{"formula": "amorphous InGaZnO4", "case": "O atom (bonded to 1 Ga and 3 Zn; 3.43 Å from the defect) at an O vacancy with one H 3.4 Å away (charge -1; as H on metal; the missing O was bonded to 3 In and 1 Ga; the metals nearest to the vacant site are Ga at 1.5 Å, Zn at 1.9 Å, Ga at 2.2 Å, Zn at 3.2 Å and Ga at 3.3 Å)", "xc": "HSE06 on r²SCAN geometries", "remark": "such values missed their lab check; a learned potential made the glass; metals trap two of the electrons, and in HSE06 such forms are almost never as stable as charge +1", "quadrupole coupling C_Q of ¹⁷O [MHz]": -2.51}
{"formula": "a-InGaZnO (In:Ga:Zn = 5:1:6)", "case": "O atom (neighbours Zn at 1.86 Å (which has 4 O), Zn at 1.88 Å (4 O), In at 2.03 Å (4 O)), defect-free, melt-quenched sample 5, broadened by 1 eV, energy scale aligned to the experimental peak of ZnO", "xc": "LAK with a full core hole on r²SCAN geometries", "remark": "such values missed their lab check; a learned potential made the glass", "onset of the O K-edge absorption (where the cross-section reaches 0.25 Mb) [eV]": 531.63, "centroid of the O K-edge absorption (over 528 to 548 eV) [eV]": 538.53, "peak energy of the O K-edge absorption (1st of 3 peaks) [eV]": 533.8, "peak energy of the O K-edge absorption (2nd of 3 peaks) [eV]": 535.4, "peak energy of the O K-edge absorption (3rd of 3 peaks) [eV]": 537.0}
{"formula": "V_Si near the Al₂O₃/Si(001) interface", "case": "3.0 Å into the Si from interface 2, the lower (001) face of Si against Al2O3, at a site bonded to 4 Si", "xc": "HISS", "remark": "one site in one model; a nearby site is lower; a lower state of another sort isn't counted; a broken-symmetry spin state; the same calculation in HSE06 missed its lab check", "transition level above valence band of Si (+1/0) [eV]": 0.13}
{"formula": "an extra Ni atom in amorphous Ta3N5", "case": "charge +1, Fermi level at mid-gap, mean over cells' lowest sites", "xc": "r²SCAN+rVV10 on r²SCAN geometries", "remark": "not checked against measurements; a learned potential made the glass", "solution energy (against bulk Ni) [eV]": -0.50, "solution energy (against a free Ni atom) [eV]": -5.35}
{"formula": "Si₂Cl₆ on CO-covered, Si-terminated Mo₃Si(110) (CO coverage 3.0 nm⁻²)", "case": "supercell area of 1.35 nm²", "xc": "optB88-vdW//rev-vdW-DF2", "remark": "the same calculation in rev-vdW-DF2 missed its lab check on clean surfaces", "adsorption energy (negative if bound) [eV]": -0.85}
{"formula": "bare Cu2O(111)", "case": "reaction InMe3 → InMe2* + Me* (dissociative adsorption), 1.24 nm² cell", "xc": "r²SCAN+rVV10", "remark": "the reference surface relaxed to a lower form; the surface rearranged as it relaxed; charges from the smooth valence density", "Bader charge of the reacting Cu atom at the transition state [e]": 0.47, "Bader charge of the reacting O atom at the transition state [e]": -1.14, "Bader charge of the reacting In atom at the transition state [e]": 1.29, "Bader charge of the reacting C atom at the transition state [e]": -0.49}
{"formula": "oxidation of the Ge–Ge bond in the Ge model cluster Ge(GeH₃)₃-GeH₃ by aqueous H₂SO₅", "case": "3 extra explicit H2O, preassociated etchant at 1 mol/L, concerted oxidation", "xc": "ωB97M-V/C-PCM//B3LYP-D4", "remark": "this method missed its lab check; the change with temperature is unreliable; probably too high, as this functional overestimates saddles with a long O-O bond; ωB97M-V's barriers for Ge and SiGe are far above those from measured etch rates", "log10 of the Eyring rate per bond in s⁻¹ (80 °C, 1 mol/L of preassociated etchant)": -11.9, "log10 of the Eyring rate per bond in s⁻¹ (130 °C, 1 mol/L of preassociated etchant)": -9.9}
{"formula": "a-InGaZnO (In:Ga:Zn = 2:1:3)", "case": "O atom (bonded to 1 In and 3 Zn; 3.92 Å from the defect) at an O vacancy holding one H (charge +1; as H on metal; the missing O was bonded to 1 In, 1 Ga and 1 Zn; nearest metals Zn at 1.9 Å, In at 2.2 Å, In at 3.0 Å, Zn at 3.1 Å and Zn at 3.1 Å)", "xc": "LAK on r²SCAN geometries", "remark": "such values missed their lab check; a learned potential made the glass; includes a lasting rearrangement of the glass", "quadrupole coupling C_Q of ¹⁷O [MHz]": -2.89}